Simulation summary

Formula & Symmetry & System & Functional & Remark & Energy of formation [eV] \\
\hline
Nb$_2$WVO$_8$ & Cmm2, #35 & neutral vacant oxygen site (site 1 of 4), relative to the pure elements, supercell of 24 atoms & DFT (PBEsol) & not the ground state & 5.81 \\
β-Si3N4 & P63/m & neutral Li interstitial, 42-atom cell, Si-rich & DFT (PBEsol) & - & 2.03 \\
galena (PbS) & - & neutral antisite lead on the sulfur sublattice, 54-atom host supercell, S-rich regime & PET-OMat-S (machine-learned potential) & - & 4.22 \\
TaS$_2$ & - & neutral vacant sulfur site in a sheet, 36-atom host supercell, S-rich regime & DFT (LDA) & doubtful & 2.43 \\
Hg$_4$ZnTe$_5$ & Cm, #8 & neutral vacant tellurium site (site 3 of 5), relative to the pure elements, supercell of 30 atoms & PET-MAD-S 1.6 (machine-learned potential) & - & 1.61 \\
TiNbGe4 & F222 & neutral Ge vacancy (14-fold site), 36-atom cell, from the pure elements & DFT (r2SCAN) & - & 1.07 \\
CoNi$_3$Si$_8$ & Cmmm, #65 & neutral vacant nickel site (site 2 of 2), relative to the pure elements, supercell of 24 atoms & DFT (PBE) & - & 2.43 \\
δ-Pd$_2$Al$_3$ & - & neutral vacant palladium site, 30-atom host supercell, Al-rich regime & DFT (r2SCAN) & - & 0.81 \\